With DFT-r2SCAN, we obtain for the Sr-Ni-Zn compound SrNiZn11 (No. 12) a Sr 4d partial density of states at the Fermi level per eV per Sr atom of 1.05, a Ni 3d partial density of states at the Fermi level per eV per Ni atom of 0.76 and a Zn 3d partial density of states at the Fermi level per eV per Zn atom of 0.009.

Calculations on Sc4GaC2Bi (P-6m2) with DFT-r2SCAN yield a Sc 3d partial density of states at the Fermi level per eV per Sc atom of 0.32, a Ga 4s partial density of states at the Fermi level per eV per Ga atom of 0.035, a Ga 4p partial density of states at the Fermi level per eV per Ga atom of 0.30, a C 2p partial density of states at the Fermi level per eV per C atom of 0.016, a Bi 6s partial density of states at the Fermi level per eV per Bi atom of 0.015 and a Bi 6p partial density of states at the Fermi level per eV per Bi atom of 0.29.

With r2SCAN+rVV10, we obtain for cerium monoantimonide (CeSb) (No. 225) a Ce 5d partial density of states at the Fermi level per eV per Ce atom of 0.021, a Ce 4f partial density of states at the Fermi level per eV per Ce atom of 0.87, a Sb 5s partial density of states at the Fermi level per eV per Sb atom of 0.00 and a Sb 5p partial density of states at the Fermi level per eV per Sb atom of 0.008.

Calculations on TaP4 (tantalum phosphide) (No. 15) with DFT-r2SCAN yield a Ta 5d partial density of states at the Fermi level per eV per Ta atom of 1.08 and a P 3p partial density of states at the Fermi level per eV per P atom of 0.11.

Calculations on the La-Ru-In compound La2RuIn3 (No. 194) with DFT-r2SCAN yield a La 5d partial density of states at the Fermi level per eV per La atom of 0.33, a La 4f partial density of states at the Fermi level per eV per La atom of 0.042, a Ru 4d partial density of states at the Fermi level per eV per Ru atom of 0.45, an In 5s partial density of states at the Fermi level per eV per In atom of 0.018 and an In 5p partial density of states at the Fermi level per eV per In atom of 0.15.

With r2SCAN+rVV10, we obtain for K2NiCrSe4 (potassium nickel chromium selenide) (No. 70) a Ni 3d partial density of states at the Fermi level per eV per Ni atom of 0.84, a Cr 3d partial density of states at the Fermi level per eV per Cr atom of 0.63 and a Se 4p partial density of states at the Fermi level per eV per Se atom of 0.38.

Calculations on La2Au4SnGe3 (lanthanum gold tin germanide) (No. 115) with DFT-r2SCAN yield a La 5d partial density of states at the Fermi level per eV per La atom of 0.54, a La 4f partial density of states at the Fermi level per eV per La atom of 0.11, an Au 5d partial density of states at the Fermi level per eV per Au atom of 0.11, a Sn 5s partial density of states at the Fermi level per eV per Sn atom of 0.059, a Sn 5p partial density of states at the Fermi level per eV per Sn atom of 0.36 and a Ge 4s partial density of states at the Fermi level per eV per Ge atom of 0.049.

With DFT-r2SCAN, we obtain for TiWRh6 (P4/mmm) a Ti 3d partial density of states at the Fermi level per eV per Ti atom of 0.25, a W 5d partial density of states at the Fermi level per eV per W atom of 0.26 and a Rh 4d partial density of states at the Fermi level per eV per Rh atom of 0.47.

With DFT-r2SCAN, we obtain for the Pd-Ga compound Pd4Ga (No. 43) a Pd 4d partial density of states at the Fermi level per eV per Pd atom of 0.42, a Ga 4s partial density of states at the Fermi level per eV per Ga atom of 0.083 and a Ga 4p partial density of states at the Fermi level per eV per Ga atom of 0.28.

Calculations on Hf10VSnSb4 (hafnium vanadium tin antimonide) (No. 97) with DFT-r2SCAN yield a Hf 5d partial density of states at the Fermi level per eV per Hf atom of 0.82, a V 3d partial density of states at the Fermi level per eV per V atom of 0.84, a Sn 5s partial density of states at the Fermi level per eV per Sn atom of 0.010, a Sn 5p partial density of states at the Fermi level per eV per Sn atom of 0.081, a Sb 5s partial density of states at the Fermi level per eV per Sb atom of 0.011 and a Sb 5p partial density of states at the Fermi level per eV per Sb atom of 0.086.

Calculations on the Ta-Au compound TaAu (No. 129) with DFT-r2SCAN yield a Ta 5d partial density of states at the Fermi level per eV per Ta atom of 0.94 and an Au 5d partial density of states at the Fermi level per eV per Au atom of 0.11.

With DFT-r2SCAN, we obtain for the Fe-Ir-Ga compound FeIrGa (No. 189) a Fe 3d partial density of states at the Fermi level per eV per Fe atom of 0.53, an Ir 5d partial density of states at the Fermi level per eV per Ir atom of 0.29, a Ga 4s partial density of states at the Fermi level per eV per Ga atom of 0.035 and a Ga 4p partial density of states at the Fermi level per eV per Ga atom of 0.15.

With DFT-r2SCAN, we obtain for CuCrHfS4 (copper chromium hafnium sulfide) (No. 11) a Cu 3d partial density of states at the Fermi level per eV per Cu atom of 0.24, a Cr 3d partial density of states at the Fermi level per eV per Cr atom of 0.12, a Hf 5d partial density of states at the Fermi level per eV per Hf atom of 0.56 and a S 3p partial density of states at the Fermi level per eV per S atom of 0.16.

With DFT-r2SCAN, we obtain for IrGe2 (iridium germanide) (No. 12) an Ir 5d partial density of states at the Fermi level per eV per Ir atom of 0.40, a Ge 4s partial density of states at the Fermi level per eV per Ge atom of 0.042 and a Ge 4p partial density of states at the Fermi level per eV per Ge atom of 0.22.

Calculations on TmPdAs (thulium palladium arsenide) (No. 62) with DFT-r2SCAN yield a Tm 5d partial density of states at the Fermi level per eV per Tm atom of 0.031, a Pd 4d partial density of states at the Fermi level per eV per Pd atom of 0.005, an As 4s partial density of states at the Fermi level per eV per As atom of 0.001 and an As 4p partial density of states at the Fermi level per eV per As atom of 0.004.

With DFT-r2SCAN, we obtain for the La-Rh compound La2Rh3 (No. 43) a La 5d partial density of states at the Fermi level per eV per La atom of 0.62, a La 4f partial density of states at the Fermi level per eV per La atom of 0.065 and a Rh 4d partial density of states at the Fermi level per eV per Rh atom of 0.96.

Calculations on PtTe (platinum telluride) (No. 131) with r2SCAN+rVV10 yield a Pt 5d partial density of states at the Fermi level per eV per Pt atom of 0.055, a Te 5s partial density of states at the Fermi level per eV per Te atom of 0.012 and a Te 5p partial density of states at the Fermi level per eV per Te atom of 0.11.

Calculations on Sr5In2Bi6 (Pbam) with r2SCAN+rVV10 yield a Sr 4d partial density of states at the Fermi level per eV per Sr atom of 0.083, an In 5s partial density of states at the Fermi level per eV per In atom of 0.003, an In 5p partial density of states at the Fermi level per eV per In atom of 0.029, a Bi 6s partial density of states at the Fermi level per eV per Bi atom of 0.007 and a Bi 6p partial density of states at the Fermi level per eV per Bi atom of 0.26.

Calculations on the Ca-Y-Zn compound Ca4YZn5 (No. 123) with DFT-r2SCAN yield a Ca 3d partial density of states at the Fermi level per eV per Ca atom of 0.59, an Y 4d partial density of states at the Fermi level per eV per Y atom of 1.12 and a Zn 3d partial density of states at the Fermi level per eV per Zn atom of 0.007.

Calculations on the Zr-Nb-Ga compound Zr2Nb3Ga4 (No. 14) with DFT-r2SCAN yield a Zr 4d partial density of states at the Fermi level per eV per Zr atom of 0.77, a Nb 4d partial density of states at the Fermi level per eV per Nb atom of 0.87, a Ga 4s partial density of states at the Fermi level per eV per Ga atom of 0.010 and a Ga 4p partial density of states at the Fermi level per eV per Ga atom of 0.13.

With DFT-r2SCAN, we obtain for the Au-Zn-In compound AuZn11In (No. 12) an Au 5d partial density of states at the Fermi level per eV per Au atom of 0.059, a Zn 3d partial density of states at the Fermi level per eV per Zn atom of 0.007, an In 5s partial density of states at the Fermi level per eV per In atom of 0.11 and an In 5p partial density of states at the Fermi level per eV per In atom of 0.24.

Calculations on the Mn-Ni-Al compound Mn3Ni4Al (No. 139) with DFT-r2SCAN yield a Mn 3d partial density of states at the Fermi level per eV per Mn atom of 0.20, a Ni 3d partial density of states at the Fermi level per eV per Ni atom of 0.43 and an Al 3p partial density of states at the Fermi level per eV per Al atom of 0.33.

With DFT-r2SCAN, we obtain for Y2PtZn5 (Cmcm) an Y 4d partial density of states at the Fermi level per eV per Y atom of 0.75, a Pt 5d partial density of states at the Fermi level per eV per Pt atom of 0.15 and a Zn 3d partial density of states at the Fermi level per eV per Zn atom of 0.008.

Calculations on the Sr-Sn compound Sr5Sn2 (No. 72) with DFT-r2SCAN yield a Sr 4d partial density of states at the Fermi level per eV per Sr atom of 0.11, a Sn 5s partial density of states at the Fermi level per eV per Sn atom of 0.007 and a Sn 5p partial density of states at the Fermi level per eV per Sn atom of 0.074.

Calculations on UMoB4 (Pbam) with DFT-r2SCAN yield a U 6d partial density of states at the Fermi level per eV per U atom of 0.19, a U 5f partial density of states at the Fermi level per eV per U atom of 1.45, a Mo 4d partial density of states at the Fermi level per eV per Mo atom of 0.71 and a B 2p partial density of states at the Fermi level per eV per B atom of 0.069.

With DFT-r2SCAN, we obtain for CuRh2Se4 (copper rhodium selenide) (No. 227) a Cu 3d partial density of states at the Fermi level per eV per Cu atom of 0.54, a Rh 4d partial density of states at the Fermi level per eV per Rh atom of 0.65 and a Se 4p partial density of states at the Fermi level per eV per Se atom of 0.83.

With r2SCAN+rVV10, we obtain for Ca2YHfBi4 (P2/m) a Ca 3d partial density of states at the Fermi level per eV per Ca atom of 0.14, an Y 4d partial density of states at the Fermi level per eV per Y atom of 0.19, a Hf 5d partial density of states at the Fermi level per eV per Hf atom of 0.20, a Bi 6s partial density of states at the Fermi level per eV per Bi atom of 0.003 and a Bi 6p partial density of states at the Fermi level per eV per Bi atom of 0.37.

Calculations on Zr5Fe4Au (P4/mmm) with DFT-r2SCAN yield a Zr 4d partial density of states at the Fermi level per eV per Zr atom of 0.51, a Fe 3d partial density of states at the Fermi level per eV per Fe atom of 0.85 and an Au 5d partial density of states at the Fermi level per eV per Au atom of 0.10.

With DFT-r2SCAN, we obtain for the Ti-Pt-Zn compound TiPt2Zn3 (No. 12) a Ti 3d partial density of states at the Fermi level per eV per Ti atom of 0.83, a Pt 5d partial density of states at the Fermi level per eV per Pt atom of 0.14 and a Zn 3d partial density of states at the Fermi level per eV per Zn atom of 0.006.

With DFT-r2SCAN, we obtain for the Ta-Mo compound Ta3Mo13 (No. 38) a Ta 5d partial density of states at the Fermi level per eV per Ta atom of 0.37 and a Mo 4d partial density of states at the Fermi level per eV per Mo atom of 0.41.

With DFT-r2SCAN, we obtain for Cr3GaN (chromium gallium nitride) (No. 11) a Cr 3d partial density of states at the Fermi level per eV per Cr atom of 0.28, a Ga 4s partial density of states at the Fermi level per eV per Ga atom of 0.011, a Ga 4p partial density of states at the Fermi level per eV per Ga atom of 0.10 and a N 2p partial density of states at the Fermi level per eV per N atom of 0.078.

Calculations on BaMgNiGa2 (P4/mmm) with DFT-r2SCAN yield a Ba 5d partial density of states at the Fermi level per eV per Ba atom of 0.55, a Ni 3d partial density of states at the Fermi level per eV per Ni atom of 0.39, a Ga 4s partial density of states at the Fermi level per eV per Ga atom of 0.023 and a Ga 4p partial density of states at the Fermi level per eV per Ga atom of 0.32.